Simulation summary

Q: What does r2SCAN+rVV10 give for monoclinic C16H14CdN4O2Se2 (P2_1/c)?
A: The valence-band hole effective mass at an angle of 4° to a is 4.4 m₀, the m* of holes at 4° from the normal to (001) is 14 m₀ and the m*h,b is 19 m₀.

Task: estimate the DFT (r2SCAN) result for calcium metaborate-I.
Answer: m*h,b 1.7 m₀, hole effective mass along [100] 3.4 m₀ and hole effective mass along [001] 7.4 m₀

Task: estimate the r2SCAN+rVV10 result for C13H14Cl2N2O2RuS (P-1).
Answer: effective hole mass 3° away from the [110] direction 36 m₀

Q: What does r2SCAN+rVV10 give for trigonal lithium thallium ruthenium bromide LiTlRuBr6 (P312)?
A: The effective mass of holes in the a–b plane is 6.4 m₀ and the hole effective mass along [001] is 25 m₀.

Task: estimate the r2SCAN+rVV10 result for rhombohedral CmTlPo2 (R-3m).
Answer: effective mass of holes in the a–b plane 0.34 m₀ and hole effective mass along [001] 0.18 m₀

Q: What does r2SCAN+rVV10 give for rhombohedral mercury scandium bromide HgScBr3 (R-3)?
A: The effective mass of holes in the a–b plane is 0.64 m₀ and the hole effective mass along [001] is 13 m₀.

Q: What does DFT (r2SCAN) give for hexagonal N7Si4SrYb (P6_3mc)?
A: The effective mass of holes in the a–b plane is 7.3 m₀ and the hole effective mass along [001] is 0.84 m₀.

Task: estimate the r2SCAN+U result for orthorhombic iron tungsten oxide Fe2WO6 (Pnnm).
Answer: m*h,b 0.99 m₀, hole effective mass along [001] 1.2 m₀ and hole effective mass along [100] 2.4 m₀

Task: estimate the r2SCAN+rVV10 result for (C6H10N2)(ClO4)2 (P-1).
Answer: valence-band hole effective mass at an angle of 2° to a 1.5 m₀ and effective hole mass 8° away from the [111] direction 12 m₀

Q: What does DFT (r2SCAN) give for orthorhombic ordered K0.5Na0.5LiSO4 (P2_12_12_1)?
A: The m*h,b is 3.7 m₀.

Task: estimate the r2SCAN+rVV10 result for B3N3H12 (Pbcm).
Answer: hole effective mass along [100] 2.1 m₀, hole effective mass along [001] 2.4 m₀ and m*h,b 4.6 m₀

Q: What does DFT (r2SCAN) give for monoclinic thallium copper neptunium sulfide Tl2Cu2NpS4 (C2/m)?
A: The m*h,b is 0.51 m₀, the hole effective mass along [100] is 2.1 m₀ and the effective hole mass along the ab-plane normal is 25 m₀.